{"compound": "zeta′-Au5Sn", "system": "In_Au defect (next to 10 Au and 2 Sn), 1 in 20", "method": "PET-OMAD-S (machine-learned potential)", "substitution energy E_sub [eV]": -0.24}
{"compound": "Na4HgP2", "space_group": "R-3m", "system": "(11-20) facet, 9.9 Å film", "method": "GGA-PBEsol", "E_surf [J m-2]": 0.39}
{"compound": "Ta3W", "system": "thin film exposing the (110) face, about 9 Å thick, with Re for the outermost W", "method": "HSE", "density of electronic states g(E) within roughly 0.2 eV on either side of the Fermi level [states/eV per atom]": 0.765}
{"compound": "CdCl2-type CoCl2", "space_group": "R-3m", "system": "sheet, 3 layers", "method": "DFT-LDA", "vacuum work function [eV]": 6.08}
{"compound": "TaIrZn2", "space_group": "F-43m", "method": "GGA-PBEsol", "remark": "doubtful: the cell is unstable against strain in DFT", "elastic constant C11 [GPa]": 203.1, "elastic constant C12 [GPa]": 211.3, "elastic constant C44 [GPa]": 101.4}
{"compound": "La4BiAsSe2", "space_group": "P2/m", "system": "As_i^0 defect, 32-atom cell", "method": "HSE", "density of electronic states g(E) within roughly 0.4 eV on either side of the Fermi level [states/eV per atom]": 0.340}
{"compound": "Sr2ZnNBi", "space_group": "P2_1/m", "system": "(010) facet, 8.4 Å film", "method": "PET-MAD-S 1.6+D3(BJ) (machine-learned potential)", "E_surf [J m-2]": 0.92}
{"compound": "Sc3InC", "space_group": "R-3m", "system": "P_C defect, 1 in 7", "method": "GGA-PBEsol", "density of electronic states g(E) within roughly 0.4 eV on either side of the Fermi level [states/eV per atom]": 0.320}
{"compound": "Zr2FeAl3", "space_group": "R-3m", "method": "HSE", "remark": "doubtful: the run may have ended in a false, metastable or unconverged electronic or spin state", "density of electronic states g(E) within roughly 0.4 eV on either side of the Fermi level [states/eV per atom]": 0.571, "spin polarisation near the Fermi level [%]": 8.52, "maximum site-projected spin moment [Bohr magnetons]": 3.075}
{"compound": "ScTaCo2Bi2", "space_group": "Pmn2_1", "system": "(100) facet, 8.6 Å film", "method": "r²SCAN", "E_vac − E_CBM [eV]": 3.91}
{"compound": "Hf2VN3", "space_group": "P-3m1", "system": "Ta_V defect, 1 in 4", "method": "MS-PBEl", "remark": "doubtful: it includes the strain energy of another functional's geometry", "substitution energy E_sub [eV]": 0.12}
{"compound": "K2PuCl6", "space_group": "C2/m", "system": "(110) surface, 11.7 Å film", "method": "PET-OMat-S (machine-learned potential)", "remark": "doubtful: the cells may differ in a second way, such as a distortion that only some of them made, so their differences needn't come from the stated change", "E_surf [J m-2]": 0.02}